With r2SCAN, we obtain for ordered Ge0.5Si0.5O2 (I41md, #109) (-1.5% biaxial strain in the (001) plane) a perpendicular strain ε⊥ along the (001) normal of 0.882 %.